Computed values

Within r2SCAN, a Ga atom (bonded to 5 O; 3.38 Å from the defect) at an O vacancy holding one H (charge +1; as H on metal; the missing O was bonded to 1 In, 1 Ga and 1 Zn; nearest metals Ga at 1.7 Å, Zn at 2.1 Å, In at 2.3 Å, Zn at 2.8 Å and Zn at 3.0 Å) in InGaZnO4 in the amorphous phase (remark: such values missed their lab check; a learned potential made the glass) is found to have a quadrupole coupling C_Q of ⁷¹Ga of 18.8 MHz and a field-gradient asymmetry η of 0.28.